| Crystal | Space group | System | Functional | Remark | Computed band gap [eV] | expt. |
|---|---|---|---|---|---|---|
| C13H16Ru | P212121 | at 2 GPa | r2SCAN meta-GGA | - | 3.40 | - |
| CsInBiH | P3m1 | biaxially strained by +1% in the (0001) plane | sX-LDA | doubtful: the gap is so narrow that the bands may be crossed or inverted | 0.08 | - |
| Cr4NiGaC2 | P-6m2 | - | rSCAN | - | 0.00 | - |
| MoWRu6Ge8 | R3 | - | DFT (PBEsol) | - | 0.00 | - |
| C5H6N2O5 | P-1 | - | DD-RSH-CAM | - | 5.29 | - |
| Sn2PtSe6 | C2/m | biaxially strained by -1% in the (001) plane | MGGAC | - | 1.14 | - |
| PbSnTe2 | P4/mmm | biaxially strained by -2.25% in the (001) plane, cell otherwise fixed | r2SCAN meta-GGA | - | 0.00 | - |
| Co3Ni | R-3m | biaxially strained by -1.5% in the (0001) plane | OFR2 | - | 0.00 | - |
| Mn6NiBi2 | P-62m | -1% biaxial strain in the (10-10) plane | r2SCAN meta-GGA | - | 0.00 | - |
| C6H8Cl4Hg2N2 | P-1 | - | DD-RSH-CAM | - | 5.77 | - |
| MoSi2 (molybdenum disilicide) | P4/mmm | - | r2SCAN meta-GGA | - | 0.00 | - |
| TaCo3 | I4/mmm | - | r2SCAN meta-GGA | - | 0.00 | - |
| LaCdIn2Al4 | P4/mmm | ε_[110] = +1.5%, uniaxial | HSE12s | - | 0.00 | - |
| Zn2Cd3S3Se2 | Imm2 | - | TM | - | 1.09 | - |
| Ru3Ni3Ge2Si2 | Cm | - | MS-PBEl | - | 0.00 | - |
| carbon tetrafluoride phase II | - | - | DD-r²SCANH | - | 17.27 | - |
| Nb5VCoAu | Pmm2 | - | DFT-LDA | - | 0.00 | - |
| YCo3B2 | P6/mmm | - | DFT (PBEsol) | - | 0.00 | band gap 0 eV (a metal, no gap) |
| SnBiSe3 | R-3 | biaxially strained by -1.6% in the (0001) plane | r²SCAN+rVV10 | - | 0.50 | - |
| Ag2InGaO4 | P312 | - | M06-HF | - | 9.53 | - |
| VP4 (vanadium tetraphosphide) | C2/c | biaxially strained by +1.5% in the (100) plane | TM | - | 0.00 | - |
| Sc4C2SbAs | P-6m2 | - | WC | - | 0.00 | - |
| UV2 | Fd-3m | uniaxial ε_[001] = +4.5%, ε⊥ = 0 | N12 | - | 0.00 | - |
| Al2Si2P3Br3 | - | sheet | evGW0@PBEsol | - | 4.21 | - |